formula	space group	theory	result
CrPO$_{5}$H	P-1, No. 2	r²SCAN+U	O 2p electron count per atom (filled states) 4.9; occupied O 2p band centre relative to E$_{F}$ -3.63 eV
Al$_{2}$MoO$_{10}$Se$_{2}$	Pnma, No. 62	DFT-r2SCAN	Al 3p electron count per atom (filled states) 0.7; barycentre of the filled part of the Al 3p band referenced to the valence band edge E$_{v}$ -4.49 eV; Mo 4d electron count per atom (filled states) 3.4; barycentre of the filled part of the Mo 4d band referenced to the valence band edge E$_{v}$ -3.73 eV; Se 4p electron count per atom (filled states) 2.1; barycentre of the filled part of the Se 4p band referenced to the valence band edge E$_{v}$ -4.90 eV
PdNiV	Imm2, No. 44	DFT-r2SCAN	V 3d electron count per atom (filled states) 3.9; occupied V 3d band centre relative to E$_{F}$ -2.09 eV; Ni 3d electron count per atom (filled states) 8.8; occupied Ni 3d band centre relative to E$_{F}$ -1.91 eV; Pd 4d electron count per atom (filled states) 9.2; occupied Pd 4d band centre relative to E$_{F}$ -3.89 eV
Na2BaAg2Sb2	R-3m	r²SCAN+rVV10	Sb 5p electron count per atom (filled states) 4.6; barycentre of the filled part of the Sb 5p band referenced to the valence band edge E$_{v}$ -2.33 eV
Ga$_{4}$IrRu$_{2}$Sr	R-3m, No. 166	DFT-r2SCAN	Ru 4d electron count per atom (filled states) 7.5; occupied Ru 4d band centre relative to E$_{F}$ -1.95 eV; Ir 5d electron count per atom (filled states) 8.1; occupied Ir 5d band centre relative to E$_{F}$ -3.09 eV; Ga 4s electron count per atom (filled states) 1.1; occupied Ga 4s band centre relative to E$_{F}$ -6.84 eV
In$_{2}$Ba$_{5}$Sb$_{6}$	Pbam, No. 55	r²SCAN+rVV10	Ba 5p electron count per atom (filled states) 6.0; barycentre of the filled part of the Ba 5p band referenced to the valence band edge E$_{v}$ -13.67 eV; In 5s electron count per atom (filled states) 1.2; barycentre of the filled part of the In 5s band referenced to the valence band edge E$_{v}$ -5.92 eV; In 5p electron count per atom (filled states) 2.0; Sb 5s electron count per atom (filled states) 1.7
Rh$_{6}$Zr$_{5}$Hf	C2/m, No. 12	DFT-r2SCAN	Hf 5d electron count per atom (filled states) 2.9; occupied Hf 5d band centre relative to E$_{F}$ -3.15 eV; Zr 4d electron count per atom (filled states) 2.9; occupied Zr 4d band centre relative to E$_{F}$ -2.59 eV; Rh 4d electron count per atom (filled states) 8.3; occupied Rh 4d band centre relative to E$_{F}$ -3.09 eV
Cs2(OH)F	P21/m	DFT-r2SCAN	F 2p electron count per atom (filled states) 5.8; barycentre of the filled part of the F 2p band referenced to the valence band edge E$_{v}$ -1.64 eV
Be2BrCl3	Cm	r²SCAN+rVV10	Br 4p electron count per atom (filled states) 5.2; barycentre of the filled part of the Br 4p band referenced to the valence band edge E$_{v}$ -1.15 eV; Cl 3p electron count per atom (filled states) 5.3; barycentre of the filled part of the Cl 3p band referenced to the valence band edge E$_{v}$ -2.16 eV
PdSc$_{2}$Ge$_{2}$	P4/mbm, No. 127	DFT-r2SCAN	Sc 3d electron count per atom (filled states) 1.9; occupied Sc 3d band centre relative to E$_{F}$ -1.98 eV; Pd 4d electron count per atom (filled states) 9.2; occupied Pd 4d band centre relative to E$_{F}$ -3.67 eV; Ge 4s electron count per atom (filled states) 1.4; occupied Ge 4s band centre relative to E$_{F}$ -9.24 eV
Ta2Nb4C3P3	C2/c	DFT-r2SCAN	Ta 5d electron count per atom (filled states) 3.9; Nb 4d electron count per atom (filled states) 4.1; occupied Nb 4d band centre relative to E$_{F}$ -4.00 eV; C 2p electron count per atom (filled states) 3.2; occupied C 2p band centre relative to E$_{F}$ -4.97 eV; P 3p electron count per atom (filled states) 3.6
Bi$_{5}$SnCa$_{8}$	I-4, No. 82	r²SCAN+rVV10	Bi 6p electron count per atom (filled states) 4.8; occupied Bi 6p band centre relative to E$_{F}$ -1.52 eV
RbCdZrF7	Cmcm	DFT-r2SCAN	F 2p electron count per atom (filled states) 5.6; barycentre of the filled part of the F 2p band referenced to the valence band edge E$_{v}$ -1.84 eV
ScAs$_{3}$O$_{9}$	Cc, No. 9	DFT-r2SCAN	O 2p electron count per atom (filled states) 4.9; barycentre of the filled part of the O 2p band referenced to the valence band edge E$_{v}$ -2.22 eV
Sn$_{6}$TiF$_{16}$	C2/c, No. 15	r²SCAN+rVV10	Ti 3d electron count per atom (filled states) 1.7; barycentre of the filled part of the Ti 3d band referenced to the valence band edge E$_{v}$ -5.41 eV; Sn 5s electron count per atom (filled states) 1.7; barycentre of the filled part of the Sn 5s band referenced to the valence band edge E$_{v}$ -3.07 eV; Sn 5p electron count per atom (filled states) 0.8; barycentre of the filled part of the Sn 5p band referenced to the valence band edge E$_{v}$ -3.51 eV
TlUO3	Pm-3m	r²SCAN+U	U 5f electron count per atom (filled states) 2.5; barycentre of the filled part of the U 5f band referenced to the valence band edge E$_{v}$ -1.56 eV; O 2p electron count per atom (filled states) 4.6; barycentre of the filled part of the O 2p band referenced to the valence band edge E$_{v}$ -2.74 eV